Simulation summary

Calculations on the transition state of the gas-phase ligand metathesis of WHF5 with SiH4 yielding WH2F4 and SiH3F (on the singlet potential energy surface) with ωB97X-D3(BJ) yield a length of the forming Si–F bond of 1.88 angstrom and a Mayer's bond order for the nascent silicon-fluorine bond of 0.52.
Calculations on the vapor-phase conversion of SiF3CH3 and Al(CH3)3 into SiF2(CH3)2 and Al(CH3)2F by exchange of ligands with ωB97X-D3(BJ) yield a Si–F interatomic distance for the bond that reacts in the first reactant of 1.58 angstrom, a BO_Mayer(Si–F) of the reacting bond in reactant 1 of 1.15, a Si partial charge in the first reactant (Hirshfeld scheme) of 0.59 e, a length of the reacting Al–C bond in the second reactant of 1.96 angstrom, an Al-C Mayer BO (reacting bond, reactant 2) of 1.05 and a net atomic charge of Al in the second reactant from Hirshfeld analysis of 0.59 e.
Calculations on the gas-phase TaH3F2 + SiH4 ligand-exchange product complex before dissociation into TaH4F and SiH3F (singlet spin state) with ωB97X-D3(BJ) yield a Si–F distance (bond formed in the reaction) of 1.62 angstrom and a Si-F Mayer bond order (bond formed by the reaction) of 1.08.
With ωB97X-D3(BJ), we obtain for the gas-phase reaction MoO2Br2 + SiF(OSiH3)3 → MoO(OSi(OSiH3)3)Br2F (second reactant: a molecular model of a fluoride; surface modeled: silica) a r(Si···F) in the product (cleaved bond) of 4.85 angstrom and a Mayer's bond order for the new silicon-oxygen bond in the reaction product of 0.94.
With r²SCAN, we obtain for the Si-F pair (Si on Ru's site and F off-centre on a vacant Ru site) in hexagonal ruthenium (Ru) (space group P63/mmc) (96-atom host supercell) a Si–F interatomic distance (most energetically favourable geometry identified) of 2.38 angstrom.
With ωB97X-D3(BJ), we obtain for the transition state of the gas-phase ligand metathesis of RuH3(O)F with SiH4 yielding RuH4(O) and SiH3F (on the singlet potential energy surface) a length of the forming Si–F bond of 1.86 angstrom and a Mayer's bond order for the nascent silicon-fluorine bond of 0.54.
Calculations on the gas-phase silylation TS for SiF4 + SiHCl3 → SiCl3SiF3 + HF (on the singlet potential energy surface) with ωB97X-D3(BJ) yield a breaking silicon–fluorine bond distance of 1.86 angstrom, a Si–F Mayer BO (bond being broken) of 0.62, a breaking hydrogen–silicon bond distance of 1.84 angstrom, a H–Si Mayer BO (bond being broken) of 0.32, an incipient Si–Si bond length of 2.60 angstrom and a Mayer bond index of the incipient Si–Si bond of 0.57.